{"formula": "(1 1 1) orthorhombic NbW2B surface", "sg": "Cmcm, no. 63", "xc": "PBEsol", "surface energy per unit area [J m⁻²]": 3.47}
{"formula": "Cr2SbO6", "sg": "P42/mnm", "case": "(110) surface", "xc": "r2SCAN", "surface energy per unit area [J m⁻²]": 1.20}
{"formula": "orthorhombic La3NTe", "sg": "Cmcm, no. 63", "xc": "r2SCAN+rVV10", "calculated band gap [eV]": 0.00}
{"formula": "cubic Ac2MgIr", "sg": "Fm-3m, no. 225", "xc": "r2SCAN+rVV10", "enthalpy of formation [eV/atom]": -0.19}
{"formula": "LaCu3S3", "sg": "Pnma", "case": "interstitial H", "xc": "r2SCAN, against HSE06's band edges", "depth of the donor charge transition level from the CBM [eV]": 1.22, "acceptor ionization energy ΔEA from the valence band edge [eV]": 0.61, "min(ET − EV, EC − ET) for the deepest defect level [eV]": 0.61, "formation energy of interstitial H⁺ with the Fermi level at the valence band maximum [eV]": 1.18}
{"formula": "(1 1 2) tetragonal Ge2Se3S surface", "sg": "I4_1/acd, no. 142", "xc": "HSE06, as a correction to r2SCAN+rVV10", "ionization energy (HSE06) [eV]": 6.35, "depth of the HSE06 conduction band minimum below the vacuum level [eV]": 4.06}
{"formula": "tetragonal BeIn2S4", "sg": "I-4, no. 82", "xc": "HSE06", "average volume per atom [Å³/atom]": 22.3}
{"formula": "(1 0 0) monoclinic YSO surface", "sg": "P2_1/c, no. 14", "xc": "r2SCAN", "valence band maximum below the vacuum level [eV]": 5.80}